Computed values

r2SCAN+rVV10 with HSE06 band edges run on trigonal CaMg2Sb2(0001)/rhombohedral Al2O3(01-12) stack, lattice match 3 finished: valence band discontinuity ΔEv (positive if higher in CaMg2Sb2) = 4.54 eV, conduction band discontinuity ΔEc (positive if higher in CaMg2Sb2) = -2.48 eV
r2SCAN+rVV10 run on hexagonal V2AlC(0001)/hexagonal PtSb(10-10) interface, lattice match 3 finished: interface separation energy = 3.27 J/m2, minimum distance across the interface d_min = 2.51 Å, work function of V2AlC minus that of PtSb = 0.223 eV
r2SCAN run on TcCoGa (No. 107) finished: shear modulus = 78 GPa, elastic modulus (E) = 210 GPa
r2SCAN+rVV10 run on tetragonal NbAs(001)/cubic Ag2O(100) interface finished: minimum distance across the interface d_min = 2.00 Å, potential step due to the interface dipole = 0.102 eV
r2SCAN+rVV10 with HSE06 band edges run on Cmc21 Sr2Nb2O7(010) on Pnma YScO3(001) finished: valence band discontinuity ΔEv (positive if higher in Sr2Nb2O7) = -1.90 eV, conduction band discontinuity ΔEc (positive if higher in Sr2Nb2O7) = -4.15 eV
r2SCAN+rVV10 run on orthorhombic Bi2GeO5(100)/cubic Cu3TaS4(100) interface finished: minimum distance across the interface d_min = 2.02 Å
r2SCAN+rVV10 with HSE06 band edges run on Fm-3m Xe(100) on Fm-3m GeTe(100) finished: valence band discontinuity ΔEv (positive if higher in Xe) = -3.83 eV, conduction band discontinuity ΔEc (positive if higher in Xe) = 2.86 eV
r2SCAN+rVV10 with HSE06 band edges run on rock-salt MgO(100) contacted by orthorhombic NbB(010) (remark: this method failed a lab check: a barrier's change between two metals on one substrate) finished: n-SBH = 2.11 eV, p-SBH = 4.59 eV